{"formula": "DyCu2Ga2 intermetallic", "sg": "P4/nmm, #129", "xc": "r²SCAN", "remark": "4f moments left out", "net magnetic moment [μB per atom]": 0.00}
{"formula": "lithium protactinium tungsten selenide Li12Pa3WSe16", "sg": "P1, #1", "xc": "r²SCAN", "remark": "the magnetic order is undecided", "net magnetic moment [μB per atom]": 0.03}
{"formula": "aluminum vanadium tungsten oxide AlVW2O8", "sg": "P2/c, #13", "xc": "r2SCAN+U", "remark": "the magnetic order is undecided", "net magnetic moment [μB per atom]": 0.00}
{"formula": "Magnéli phase V8O15", "xc": "r2SCAN+U", "net magnetic moment [μB per atom]": 0.43}
{"formula": "Nd4Mg3Co2 intermetallic", "sg": "P2/m, #10", "xc": "LDA", "remark": "4f moments left out", "net magnetic moment [μB per atom]": 0.00}
{"formula": "Ba3Ir2O7", "sg": "I4/mmm", "xc": "r²SCAN", "remark": "the magnetic order is undecided", "net magnetic moment [μB per atom]": 0.00}
{"formula": "spinel MnCr2S4", "sg": "Fd-3m", "xc": "r²SCAN", "net magnetic moment [μB per atom]": 0.86, "observed": "saturation moment per atom 0.171 μB (spinel, canted Yafet-Kittel spin structure)"}
{"formula": "copper cadmium indium selenide CuCd2InSe4", "sg": "I-42m, #121", "xc": "HSE", "net magnetic moment [μB per atom]": 0.00}
{"formula": "magnesium zinc oxide MgZn4O5", "sg": "Cmc2_1, #36", "xc": "r²SCAN", "net magnetic moment [μB per atom]": 0.00}
{"formula": "TbTiSi", "sg": "P4/nmm", "xc": "r²SCAN", "remark": "4f moments left out", "net magnetic moment [μB per atom]": 0.07}
{"formula": "Cd4ZnO5", "sg": "R3m", "xc": "r2SCAN+rVV10", "net magnetic moment [μB per atom]": 0.00}
{"formula": "Tl7AgS8O24F8", "sg": "Cm, #8", "xc": "HSE", "net magnetic moment [μB per atom]": 0.00}